DFT results

BEEF-vdW run on SrN3Cl (P21/m) finished: calculated Eg^dir = 4.551 eV
GGA-PBEsol run on Mg3HgS4 (Cmmm) finished: calculated Eg^dir = 0.159 eV